compound  system  method  remark  bulk-to-segregation-site energy difference for the solute, substitutional in bulk RhAl as reference (negative = exothermic segregation) [eV]
substitutional Co on the Rh site at the Σ3 (112)[1-10] symmetric tilt grain boundary of CsCl-type RhAl  substituting on the most open Rh site, one solute atom per 0.87 nm²  r2SCAN  not checked against measurements  0.32